trigonal Ni$_5$Cu$_3$In$_4$ (space group P3m1), pressurized to 12 GPa by GGA-PBEsol -> atomic volume 12.8 Å^3/atom
tetragonal Al$_5$SiS$_4$ (space group I4/m), pressurized to 8 GPa by LDA -> density of electronic states g(E) within roughly 0.2 eV on either side of the Fermi level 0.256 states/eV per atom
cubic Mg$_6$WO$_8$ (space group Fm$\bar{3}$m) by MACE-MPA-0 (machine-learned potential) -> bulk modulus 129 GPa
Fe2PtAlC (space group P4/mmm) by PBEsol+DMFT -> largest local d moment surviving at long times in the paramagnet 0.981 μB, maximum instantaneous local moment of a d shell 1.944 μB, ratio of the quasiparticle effective mass to the band mass 2.504
orthorhombic CaGe$_2$Te$_3$ (space group Immm) by GGA-PBEsol -> lowest Γ-point phonon frequency excluding acoustic modes (imaginary reported as negative) -71.23 cm-1
tetragonal HfCoAl$_5$ (space group P4/mmm) by HSE (remark: doubtful: it includes the strain energy of another functional's geometry) -> formation enthalpy -0.43 eV/atom
tetragonal CdTiN$_2$ (space group I$\bar{4}$2d) by GGA-PBEsol -> single-crystal elastic constant C13 131.0 GPa, single-crystal elastic constant C33 180.7 GPa, single-crystal elastic constant C44 62.24 GPa, Poisson's ratio (Hill) 0.361, isotropic aggregate V$_P$ 6.082 km s⁻¹, shear sound speed (polycrystalline) 2.834 km s⁻¹
C4H12CuN2O4 (space group P21/c) by mTASK (remark: doubtful: the run may have ended in a false, metastable or unconverged electronic or spin state) -> total magnetic moment per atom 0.04 μ_B/atom